## low-density a-InGaZnO4 (ρ = 5.24 g/cm³), O atom (bonded to 1 In, 1 Ga and 2 Zn at 1.98 to 2.27 Å), quenched structure 1, no defects
HSE06 on r2SCAN geometries results
remark: such values missed their lab check; a learned potential made the glass
¹⁷O NMR quadrupolar coupling parameter C_Q: -4.50 MHz